Computed values

FeAl6 (Cmcm), dilute Si solute by DFT-r2SCAN (remark: it replaces Al; with a chemical potential of 0.0 eV for the replaced atom) -> heat of solution from its element 0.46 eV
Ta2Si (I4/mcm), single arsenic impurity atom by DFT-r2SCAN (remark: it replaces Si; with a chemical potential of -1.64 eV for the replaced atom) -> heat of solution from its element -0.71 eV
NiCu7 (Fm-3m), dilute Ga solute by DFT-r2SCAN (remark: it replaces Cu; with a chemical potential of 0.0 eV for the replaced atom) -> heat of solution from its element -0.71 eV
Fe2Si (P-3m1), single arsenic impurity atom by DFT-r2SCAN (remark: it replaces Si; with a chemical potential of -0.39 eV for the replaced atom) -> heat of solution from its element 1.06 eV
hexagonal Mn3Sn, single silver impurity atom by DFT-r2SCAN (remark: it replaces Mn; with a chemical potential of 0.0 eV for the replaced atom) -> heat of solution from its element 0.23 eV
NiSi2 (Fm-3m), dilute Ca solute by DFT-r2SCAN (remark: it replaces Si; with a chemical potential of -0.1 eV for the replaced atom) -> heat of solution from its element 1.11 eV
L12 FeNi3 (Pm-3m), single rhodium impurity atom by DFT-r2SCAN (remark: it replaces Ni; with a chemical potential of -0.16 eV for the replaced atom) -> heat of solution from its element -0.12 eV
Ta5N6 (P63/mcm), single silicon impurity atom by DFT-r2SCAN (remark: it replaces Ta; with a chemical potential of -1.7 eV for the replaced atom) -> heat of solution from its element 0.32 eV
Pd3B (Pnma), single tellurium impurity atom by DFT-r2SCAN (remark: it replaces Pd; with a chemical potential of -0.23 eV for the replaced atom) -> heat of solution from its element 1.11 eV
Co3NiSi8 (Pm-3m), dilute In solute by DFT-r2SCAN (remark: it replaces Si; with a chemical potential of -0.3 eV for the replaced atom) -> heat of solution from its element 1.69 eV
CoRu (Pmma), single copper impurity atom by DFT-r2SCAN (remark: it replaces Co; with a chemical potential of 0.0 eV for the replaced atom) -> heat of solution from its element 0.36 eV
kagome CoSn, single silicon impurity atom by DFT-r2SCAN (remark: it replaces Sn; with a chemical potential of 0.0 eV for the replaced atom) -> heat of solution from its element -0.20 eV
CaRu2Ge2 (I4/mmm), single gallium impurity atom by DFT-r2SCAN (remark: it replaces Ge; with a chemical potential of -1.0 eV for the replaced atom) -> heat of solution from its element -0.37 eV
YSi2 (P6/mmm), dilute Pt solute by DFT-r2SCAN (remark: it replaces Si; with a chemical potential of 0.0 eV for the replaced atom) -> heat of solution from its element -3.42 eV
oP10-FeB4, dilute O-on-B substitution (OB) by DFT-r2SCAN (remark: with a chemical potential of 0.0 eV for the replaced atom) -> heat of solution from its element -0.89 eV
alpha-IrSn4, single platinum impurity atom by DFT-r2SCAN (remark: it replaces Ir; with a chemical potential of -0.89 eV for the replaced atom) -> heat of solution from its element -1.07 eV